Calculated properties

DFT (r2SCAN) gives a two-dimensional crystal of boron nitride a lowest ω_opt(Γ) (< 0 if imaginary) of 828.8 cm^-1.

MACE-MPA-0 (machine-learned potential) gives MgMnSn2H6 (Amm2) a lowest ω_opt(Γ) (< 0 if imaginary) of -162.3 cm^-1.

DFT (PBEsol) gives AuCdSb (F-43m) a lowest ω_opt(Γ) (< 0 if imaginary) of 101.0 cm^-1.

PET-OMat-S (machine-learned potential) gives a two-dimensional crystal of cadmium iodide (+1.5% biaxial strain in its plane) a lowest ω_opt(Γ) (< 0 if imaginary) of 45.06 cm^-1.

DFT (PBE) predicts that Hg3Bi (Fm-3m) has a lowest ω_opt(Γ) (< 0 if imaginary) of 40.68 cm^-1.

PET-OMat-S (machine-learned potential) predicts that ordered Sn0.125Ge0.125Si0.75 (R3m) has a lowest ω_opt(Γ) (< 0 if imaginary) of 86.73 cm^-1.

PET-OMat-S+D3(BJ) (machine-learned potential) predicts that Ag2SnBr6 (Fm-3m) has a lowest ω_opt(Γ) (< 0 if imaginary) of -88.25 cm^-1.

DFT (r2SCAN) predicts that ordered In0.5Ga0.5As (P-4m2) (on the lattice of InGaP2) has a lowest ω_opt(Γ) (< 0 if imaginary) of 42.49 cm^-1.

Tersoff (force field) gives SiGe (R-3m) (-0.5% biaxial strain in the (11-20) plane) a lowest ω_opt(Γ) (< 0 if imaginary) of 124.5 cm^-1.

PET-MAD-S 1.6 (machine-learned potential) predicts that ordered GaP0.6As0.4 (R3m) has a lowest ω_opt(Γ) (< 0 if imaginary) of 51.02 cm^-1.

PET-MAD-S 1.6 (machine-learned potential) gives InB2AsSb2 (I-4m2) a lowest ω_opt(Γ) (< 0 if imaginary) of 37.43 cm^-1.

DFT (PBE) gives ordered Sc0.5Ga0.5N (P3m1) (+2% biaxial strain in the (11-20) plane, other dimensions held) a lowest ω_opt(Γ) (< 0 if imaginary) of 142.5 cm^-1, an average ε∞ of 6.740 and a long-wavelength refractive index n∞ averaged over polarisation directions of 2.596.